Computed values

| Crystal | Space group | Case | Theory | Remark | Result |
|---|---|---|---|---|---|
| amorphous SiO₂ with 4.1 OH/nm² | - | reaction O-H* + HfCl4 → O-HfCl3* + HCl at a full inhibitor layer of bis(dimethylamino)dimethylsilane (bound by SiMe2(NMe2)2 + H* → SiC4H12N* + C2H7N; 2.1 per nm²), at a gas pressure of 10 Pa, in a 1.45 nm² simulation cell | transition-state theory on HSE06-D3(BJ)//r2SCAN+rVV10 | not checked against measurements; one patch of a glass that a learned potential made; the slab has a lower form; with estimated vibrations | Arrhenius activation energy of desorption of the gaseous product (250 °C) 0.31 eV; log10 of the rate constant of desorption of the gaseous product in s⁻¹ (250 °C) 12.6 |
| a-InGaZnO₄ model prepared by cooling at 270 K/ps | - | O atom (bonded to 1 In, 2 Ga and 1 Zn; 3.58 Å from the defect) at an O vacancy (charge 0; the missing O was bonded to 1 In, 2 Ga and 1 Zn; nearest metals Ga at 1.5 Å, Zn at 1.7 Å, Ga at 2.4 Å, In at 2.5 Å and In at 3.5 Å) | r²SCAN | not checked against measurements; a learned potential made the glass; with the core hole its sign may differ | initial-state O 1s binding-energy shift (relative to its element's mean in the defect-free film) 0.27 eV; initial-state O 1s binding-energy shift (relative to the same atom without the defect) -0.06 eV |
| the gas-phase reaction Zr(NMe2)3(NEtMe) → Zr(NMe2)3 + NEtMe | - | - | PBE0-D3(BJ) | - | Zr-N distance to the leaving ligand in the reactant 2.048 Å; total Wiberg-Mayer bond order to the leaving ligand 0.95; relaxed force constant of the bond that breaks 270 N/m; Bader charge on the leaving ligand in the reactant -0.59 e; electronic dissociation energy to unrelaxed fragments 398 kJ/mol |
| 4H-SiC:N (P63mc, [N] = 1.0×10²¹ cm⁻³, 2.08% of Si sites) | - | neutral impurity under periodic boundary conditions, hexagonal-layer site surrounded by 4 C, site-symmetry group 3m, cell held at the undoped r2SCAN lattice, without spin-orbit coupling | LAK on r2SCAN geometries | not checked against measurements; another form is close in energy, and other methods may prefer it | shift of the valence band edge on doping (aligned at the host's cores) -0.012 eV; spectral weight kept by the valence band edge 97 %; share of the valence band edge on N 0.3 %; spin splitting of the valence band edge (minority minus majority) 0.016 eV; shift of the conduction band edge on doping (aligned at the host's cores) 0.049 eV; spectral weight kept by the conduction band edge 95 % |
| ZrO₂ (polar orthorhombic Pca2₁) doped with Ca on 3.12% of the cation sublattice and charge-balanced by vacancies on 1.56% of O sites | - | (001) epitaxial film, -3% biaxial strain, alloy modeled by one Zr₃₁CaO₆₃ SQS | r2SCAN+rVV10 | - | density 6.144 g/cm³; effective polar phonon frequency 324 cm-1 |
| Zr-substituted perovskite CaTiO₃ (1 Zr on Ti sites per 8 formula units) | - | stress-free, space group P1, pseudocubic axes a ≤ b ≤ c, single domain at 0 K and fixed strain | PBEsol | the same calculation in r2SCAN+rVV10 missed its lab check; the cell is polar, so this may be a frozen ferroelectric's response; r2SCAN+rVV10 overestimates undoped CaTiO3's permittivity | mean static permittivity 132; static permittivity along a 148; static permittivity along b 128; static permittivity along c 121 |
| CoSi₂ | Fm3̄m, cubic | freestanding 0.75-nm-thick (110)-oriented thin film, slab of 4 atomic layers, ordered Cl adlayer (5 atoms/nm²) on the top surface, 300 K, transport along [11̄0] | PBEsol on rescaled r2SCAN geometries | not checked against measurements | ballistic conductance per width 5.02 G₀/nm; ballistic conductance per cross-sectional area 0.518 ×10¹⁵ S/m²; ratio to the bulk's ballistic conductance per area 0.644; ratio to the bulk's conductivity (at the same constant relaxation time) 0.357; ratio to the clean film's ballistic conductance (along the same crystal direction) 0.687 |
| NbPS | Immm, orthorhombic | r²SCAN geometry, a < b < c setting | HSE06 | - | ballistic conductance per area (across the (001) plane) 0.124 ×10¹⁵ S/m²; ballistic conductance per area (across the (100) plane) 0.296 ×10¹⁵ S/m²; ballistic conductance per area (across the (010) plane) 0.298 ×10¹⁵ S/m²; ballistic conductance per area (across the (110) plane) 0.310 ×10¹⁵ S/m²; ballistic conductance per area (across the (101) plane) 0.288 ×10¹⁵ S/m²; ballistic conductance per area (across the (011) plane) 0.287 ×10¹⁵ S/m² |
| the product complex of the gas-phase ligand exchange PtCl2(CO)2 + Al(CH3)3 → Pt(CH3)Cl(CO)2 + Al(CH3)2Cl | - | singlet | r2SCAN-D4//ωB97X-D3(BJ) | not checked against measurements | enthalpy at 298 K relative to the separated reactants -175.2 kJ/mol |
| fluorine substituting for oxygen in amorphous indium zinc oxide with In:Zn = 1:1 | - | - | HSE06 (relaxed in HSE06) | a learned potential made the glass; not checked against measurements; the sites that gave a value needn't be typical | standard deviation over sites of the reaction energy of filling the O vacancy (from ½F2, charge 0 when empty and +1 when filled, Fermi level at the conduction band minimum) 0.39 eV |
| nitrogen substituting for oxygen in amorphous indium gallium oxide with In:Ga = 1:5 | - | on a threefold-coordinated O site with Ga neighbors at 1.84, 1.84 and 1.92 Å in the pristine host | HISS | a learned potential made the glass; not checked against measurements, and a related check on crystals missed; a single hole may be bound too weakly; one site in one model; includes a lasting rearrangement of the glass | transition level below conduction band (+1/0) 1.56 eV; transition level above valence band (+1/0) 2.70 eV |
| substitutional antimony on an zirconium site in a-Zr₆₁Ni₃₉ | - | averaged over sites | r²SCAN | a learned potential made the glass | magnetic moment of Sb 0.0 μB; distance from Sb to its nearest atom 2.56 Å |
| the gas-phase dissociation AlMeF2⁻ → AlF2 + CH3⁻ | - | - | ωB97M-V//ωB97X-D3(BJ) | not checked against measurements | dissociation energy at 0 K 3.96 eV |
| a-Si₃N₄ with 4.3 NH₂/nm² and 4.3 NH/nm² | - | reaction Ru(cymene)(chd) → Ru(cymene)* + chd (Ru(cymene)(chd) = (1,3-cyclohexadiene)(p-cymene)ruthenium), 1.16 nm² supercell | rev-vdW-DF2//r2SCAN+rVV10 | not checked against measurements; its edge-sharing tetrahedra may be unusually reactive; one patch of a glass that a learned potential made; the slab has a lower form | reaction energy (from the separated reactants to the adsorbed products) 1.94 eV; reaction energy (from the separated reactants to the separated products) 2.33 eV; reaction energy (from the separated reactants to the separated products, with the surface annealed) 1.52 eV; desorption energy of the gaseous product 0.39 eV |
| 2×1 reconstruction of the clean Ge(001) surface | - | reaction PH3(g) → PH2* + H* (dissociative adsorption; PH2 goes to the Ge atom and H to the Sn atom) at neighbouring atoms of two dimers in one row (bare Ge and bare Sn), 2.56 nm² surface cell | r2SCAN+rVV10 | - | P-Ge distance at the transition state (a bond that the reaction forms) 2.35 Å; H-Sn distance at the transition state (a bond that the reaction forms) 1.92 Å; P-H distance at the transition state (a bond that the reaction breaks) 1.91 Å; lower bound on the transition state's imaginary frequency 746 cm-1 |
| N_O in amorphous In-Ga-Zn-O (In:Ga:Zn = 1:1:4) | - | O site with original O–Zn bond lengths of 1.94, 1.99, 2.01 and 2.02 Å, EF at the CBM, referenced to ½N₂ and ½O₂ | HSE06 | a learned potential made the glass; not checked against measurements, and a related check on crystals missed; one site in one model; may include the glass's own relaxation; includes a lasting rearrangement of the glass | formation energy (charge +1) 5.28 eV |
| metathesis reaction AlH(CH₃)₂ + Al(C₂H₅)₃ → Al(C₂H₅)(CH₃)₂ + AlH(C₂H₅)₂ in the gas phase | - | - | ωB97M-V//ωB97X-D3(BJ) | not checked against measurements | reaction enthalpy at 298 K 0.2 kJ/mol; Gibbs energy of reaction at 100 °C and 1 bar -5.0 kJ/mol; Gibbs energy of reaction at 200 °C and 1 bar -6.7 kJ/mol; Gibbs energy of reaction at 300 °C and 1 bar -8.4 kJ/mol; Gibbs energy of reaction at 400 °C and 1 bar -10.1 kJ/mol |
| 4H-SiC | P63mc | As on Si's site next to O on C's site, 4H polytype, charge +2, spin 1/2, on the hexagonal site of C and the quasi-cubic site of Si, about Cs symmetry, nucleus: Si with 4 C at 1.87 to 1.89 Å, 2.98 Å from the atom with the most spin | PBEsol on HSE06 geometries | the isotropic part lacks core polarization | isotropic ²⁹Si hyperfine coupling a -19.0 MHz; axial ²⁹Si hyperfine coupling b (A∥ = a + 2b) -3.04 MHz |
| a-In–Ga–Zn–O with cation ratio In:Ga:Zn = 4:1:1 | - | O atom (bonded to 2 In and 2 Ga; 2.45 Å from the defect) at an O vacancy holding one H (charge -1; as H on metal; the missing O was bonded to 3 In and 1 Ga; nearest metals In at 1.6 Å, In at 1.7 Å, In at 2.5 Å, In at 3.3 Å and In at 3.4 Å) | r²SCAN | not checked against measurements; a learned potential made the glass; it may ionize in a larger cell; metals trap two of the electrons, and in HSE06 such forms are almost never as stable as charge +1; without the cell's charged background, about 0.2 eV higher per unit of positive charge; with the core hole its sign may differ | initial-state O 1s binding-energy shift (relative to its element's mean in the defect-free film) 0.17 eV; initial-state O 1s binding-energy shift (relative to the same atom without the defect) -0.42 eV |
| gaseous GaMe(O2CH) | - | name: (formato)(methyl)gallium | B2GP-PLYP-D3(BJ)//ωB97X-D3(BJ) | not checked against measurements | vertical ionization energy 7.85 eV; adiabatic ionization energy 6.65 eV; vertical electron affinity 0.96 eV; adiabatic electron affinity 1.60 eV; anion vertical detachment energy 2.17 eV |
| surface-bound cyclohexa-1,3-diene on the (211) facet of Ir | - | chd: 1,3-cyclohexadiene | detailed balance with unit sticking on optB88-vdW//rev-vdW-DF2 | the same calculation in rev-vdW-DF2 missed its lab check on binding energies | log10 of the desorption rate constant in s⁻¹ (200 °C) -16.4; log10 of the desorption rate constant in s⁻¹ (300 °C) -10.4; log10 of the desorption rate constant in s⁻¹ (400 °C) -6.2 |
| amorphous indium-gallium oxide (1:2 In:Ga) | - | 24 In atoms, undefected host, quenched structure no. 1 | LAK on r2SCAN geometries | such values missed their lab check, which had only other elements; a learned potential made the glass | mean size of the quadrupole coupling C_Q of ¹¹⁵In (over all) 229 MHz; mean size of the quadrupole coupling C_Q of ¹¹⁵In (over the 10 bonded to 5 O) 240 MHz; mean size of the quadrupole coupling C_Q of ¹¹⁵In (over the 11 bonded to 6 O) 222 MHz |
| one Mn atom on free-standing monolayer h-BN with a single B vacancy whose 3 rim atoms are replaced by O | - | - | r2SCAN+rVV10 | not checked against measurements; assumes that the spin changes freely | barrier to pass through the sheet from where it lands 2.53 eV |
| gas-phase dissociative electron attachment e⁻ + GaMe3(OH2) → GaMe2(OH2) + CH3⁻ | - | - | B2GP-PLYP-D3(BJ)//ωB97X-D3(BJ) | not checked against measurements | thermochemical threshold energy at 0 K 3.31 eV |